ensemble Monte Carlo (on r2SCAN's valleys corrected by HSE06) gives Ca2AgGaTe4 (space group I-42m, no. 121) (remark: with the atoms held under strain) a transient electron drift velocity averaged over the initial 50 nm at 20 kV/cm of 0.54 10⁷ cm/s and an electron drift velocity under an applied field of 20 kV/cm of 0.607 10⁷ cm/s.

ensemble Monte Carlo (on r2SCAN's valleys corrected by HSE06) predicts that MgZn3Se4 (space group I-42m, no. 121) has a transient electron drift velocity averaged over the initial 50 nm at 20 kV/cm of 0.86 10⁷ cm/s and an electron drift velocity under an applied field of 20 kV/cm of 1.084 10⁷ cm/s.

ensemble Monte Carlo (on r2SCAN's valleys corrected by HSE06) predicts that kesterite-type Ag2ZnGeS4 has a transient electron drift velocity averaged over the initial 50 nm at 20 kV/cm of 0.77 10⁷ cm/s and an electron drift velocity under an applied field of 20 kV/cm of 0.949 10⁷ cm/s.

ensemble Monte Carlo (on r2SCAN's valleys corrected by HSE06) gives Cu2ZnSiSe3S (space group P1, no. 1) (bands: hse06, direction: fastest, kelvin: 300, field: 20, length: 50) a transient electron drift velocity averaged over the initial 50 nm at 20 kV/cm of 1.09 10⁷ cm/s and a μe along the field (Monte Carlo) of 1100 cm²/Vs.

ensemble Monte Carlo (on r2SCAN's valleys corrected by HSE06) predicts that γ-Sr2GeSe4 has a transient electron drift velocity averaged over the initial 50 nm at 20 kV/cm of 0.14 10⁷ cm/s and an electron drift velocity under an applied field of 20 kV/cm of 0.142 10⁷ cm/s.